Compound & Space group & Case & Theory & Remark & Energy of formation [eV/atom] & observed \\
\hline
Sr$_{6}$SnSiO$_{2}$ & P4/mmm, #123 & 2:2 superlattice & N12 & - & -1.28 & - \\
TaNbB4 & P6/mmm & 2 + 2 superlattice & r2SCAN & - & -0.72 & - \\
Rh2CoAl3 & Cmmm & - & PBEsol & - & -0.90 & - \\
IrRh$_{2}$Al$_{3}$ & P4/mmm, #123 & - & r2SCAN+SOC & doubtful: it includes the strain energy of another functional's geometry & -1.11 & - \\
MnCo$_{2}$Al$_{2}$Ga$_{2}$ & P4mm, #99 & 1:1 superlattice & PBEsol & - & -0.35 & - \\
LaNb$_{2}$Si$_{2}$C & P4/mmm, #123 & - & HSE06 & doubtful: it includes the strain energy of another functional's geometry & -0.71 & - \\
IrSnPb & P4/mmm & 2 + 2 superlattice & PBEsol & - & -0.08 & - \\
Hf$_{4}$Zr$_{3}$Ti$_{3}$Rh$_{2}$ & R$\bar{3}$m, #166 & 2:2 superlattice & SevenNet-0 (machine-learned potential) & - & -0.21 & - \\
Ba$_{2}$CuAs & Fm$\bar{3}$m, #225 & - & AM05 & doubtful: it includes the strain energy of another functional's geometry & -0.53 & - \\
AlSb & P63/mmc & - & r2SCAN & - & 0.02 & AlSb (sphalerite, F-43m): formation enthalpy = -12.44 kcal/mol (298 K, extrapolated from 800 K with constant ΔCp, solid-electrolyte emf) \\
SnWO4 & I41md & - & revTPSS & doubtful: it includes the strain energy of another functional's geometry & -1.66 & SnWO4 (phase not stated): formation enthalpy = -1163 kJ/mol (298 K) \\
TaRuGe & Pnma, #62 & - & PET-OMAD-S (machine-learned potential) & - & -0.43 & - \\
Zr$_{2}$Co$_{2}$Ni & Immm, #71 & - & PBEsol & - & -0.36 & - \\
SrNiPtGe & P2/m, #10 & 1:1 superlattice & PBEsol & - & -0.56 & - \\
CsRb2Au3As2 & R-3m & - & PET-OMAD-S+D3(BJ) (machine-learned potential) & - & -0.42 & - \\
BaSrMg$_{6}$Ag$_{4}$ & Pmmm, #47 & 1:1 superlattice & WC & doubtful: it includes the strain energy of another functional's geometry & -0.21 & - \\
TiCuAu & P6/mmm, #191 & 1:1 superlattice & PET-OMat-S (machine-learned potential) & - & -0.18 & - \\
Sc4ZrTiO2 & P-3m1 & 2 + 2 superlattice & TM & doubtful: it includes the strain energy of another functional's geometry & -1.51 & - \\
HfNi4Hg & F-43m & - & mBEEF & doubtful: it includes the strain energy of another functional's geometry & -0.32 & - \\
MoWAl10 & P312 & 1 + 1 superlattice & mBEEF & - & -0.23 & - \\
Zr$_{2}$ZnN & Cmcm, #63 & - & LDA & doubtful: it includes the strain energy of another functional's geometry & -1.39 & - \\
Sc$_{3}$Cu$_{2}$ & P$\bar{3}$m1, #164 & - & r2SCAN & - & -0.12 & - \\
CsAuHgSe$_{2}$ & Cmme, #67 & - & HSE06 & - & -0.65 & - \\
A15 Mo3Pt & Pm-3n & - & LDA & doubtful: it includes the strain energy of another functional's geometry & -0.12 & - \\
HfZrNi$_{4}$Si$_{4}$ & Cmmm, #65 & 1:1 superlattice & r2SCAN & - & -0.81 & - \\
FeNi$_{4}$ & I4/m, #87 & - & r2SCAN & - & -0.06 & - \\
Y$_{5}$P & R$\bar{3}$m, #166 & - & r2SCAN+D3(BJ)-ATM & doubtful: it includes the strain energy of another functional's geometry & -0.54 & - \\
ScGaGeTe & P2$_{1}$/m, #11 & 2:2 superlattice & WC & doubtful: it includes the strain energy of another functional's geometry & -0.48 & - \\
Nb2Ta2AlGa & P-3m1 & 2 + 2 superlattice & PBEsol & - & -0.18 & - \\
BeCu2SiSe2S2 & Pm & 2 + 2 superlattice & AM05 & doubtful: it includes the strain energy of another functional's geometry & -0.41 & - \\
AgAuAl$_{2}$ & P$\bar{1}$, #2 & 2:2 superlattice & MACE-MPA-0 (machine-learned potential) & - & -0.22 & - \\
ZrCuSiP & P4/nmm, #129 & - & PET-OMAD-S (machine-learned potential) & - & -0.82 & - \\